Computed values

r2SCAN run on Co2NiRuSi8 in P2/m finished: density of states within about 0.4 eV of the Fermi level = 0.308 states/eV per atom
PBEsol run on ordered Sc3Ga0.5Al0.5C in P4/mmm, neutral native gallium interstitial, 30-atom host supercell finished: density of states within about 0.4 eV of the Fermi level = 0.347 states/eV per atom
rVV10 run on PtSe4Ti in P-3m1, neutral vacant selenium site (next to 3 Pt), 24-atom host supercell finished: density of states within about 0.4 eV of the Fermi level = 0.386 states/eV per atom
PBE run on MoO9Re2 in Cmmm, neutral vacant oxygen site (site 3 of 4), 24-atom host supercell (remark: doubtful) finished: density of states within about 0.4 eV of the Fermi level = 0.385 states/eV per atom
optB88-vdW run on SbBN2 in P3m1, S substituting for N (site 4 of 4), 1 in 16 (remark: doubtful) finished: density of states within about 0.4 eV of the Fermi level = 0.140 states/eV per atom
r2SCAN run on G-phase Al12Mn finished: density of states within about 0.4 eV of the Fermi level = 0.267 states/eV per atom
PBEsol run on Al2CoRu in P4/mmm, neutral ruthenium-on-cobalt antisite, 32-atom host supercell finished: density of states within about 0.4 eV of the Fermi level = 0.570 states/eV per atom
LAK run on Hf4Co7Ge6 in Im-3m finished: density of states within about 0.4 eV of the Fermi level = 0.367 states/eV per atom